Simulation summary

compound, space group, system, method, "closest lithium–phosphorus distance, charge state +4 [Å]", displacement of Li from the lattice site in charge state +4 [Å], "closest lithium–phosphorus distance, charge state +2 [Å]", displacement of Li from the lattice site in charge state +2 [Å], "closest lithium–phosphorus distance, charge state 0 [Å]", displacement of Li from the lattice site in charge state 0 [Å]
cubic ordered In₀.₂₅Al₀.₇₅P, P-43m, "Li incorporated on the Al sublattice (LiAl), chemically ordered alloy", HSE06, 2.52, 2.45, 2.51, 2.52, 2.45, 0.01